DFT results

At the r²SCAN+rVV10 level, As4 Ba3 Pt1 [Immm] shows a real part of the dielectric function at 633 nm of 9.8 and an imaginary part of the dielectric constant at a wavelength of 633 nm of 8.1. According to DFT (r2SCAN), Al1 Cr1 Ge1 [Fdd2] has a real part of the dielectric function at 633 nm of 12 and an imaginary part of the dielectric constant at a wavelength of 633 nm of 18. According to DFT (r2SCAN), Cu1 Pd3 Sn4 Y2 [P-4m2] has a real part of the dielectric function at 633 nm of -3.6 and an imaginary part of the dielectric constant at a wavelength of 633 nm of 13. At the DFT (r2SCAN) level, MoCrAl [I4mm] shows a real part of the dielectric function at 633 nm of 16 and an imaginary part of the dielectric constant at a wavelength of 633 nm of 29.